Simulation summary

crystal; case; functional; remark; quadrupole coupling C_Q of ¹⁷O [MHz]
amorphous In-Zn oxide (In:Zn = 2:1); "O atom (bonded to 1 In and 3 Zn; to 2 In and 2 Zn without the defect; 3.47 Å from the defect) at an O vacancy (charge 0; the missing O was bonded to 3 In; nearest metals In at 1.7 Å, In at 2.3 Å, In at 2.5 Å, In at 3.0 Å and In at 3.2 Å)"; LAK on r2SCAN geometries; "such values missed their lab check; a learned potential made the glass; the structure isn't a minimum in HSE06"; 3.99